Calculations on a neutral Se-on-S antisite (site 4 of 4) in TiMoS2Se2 (space group P3m1) (36-atom cell) with LDA yield a D(E) averaged from about 0.4 eV below to about 0.4 eV above EF of 0.280 states/eV per atom.